According to HSE03, the (101) surface of IrNiCu4 (P4/mmm) (10.1 Å film) has a computed band gap of 0.00 eV.

According to optB88-vdW, LaRbSe$_2$(11$\bar{2}$0) (R$\bar{3}$m) (4.4 Å thin film) has a computed band gap of 2.77 eV.

At the HSE12 level, AuCs$_5$As$_2$(11$\bar{2}$0) (R$\bar{3}$m) (12.3 Å thin film) shows a computed band gap of 0.72 eV.

According to r²SCAN, CuLi$_5$O$_4$(100) (C2/m) (4.5 Å thin film) has a computed band gap of 1.29 eV.